Simulation summary

DFT-r2SCAN run on Hf4NiAg2Te [Cmcm, no. 63] finished: magnetic moment = 0.00 Bohr magnetons per atom
r2SCAN+rVV10 run on KLi3Si4O10 [C2/m] finished: theoretical energy band gap = 4.84 eV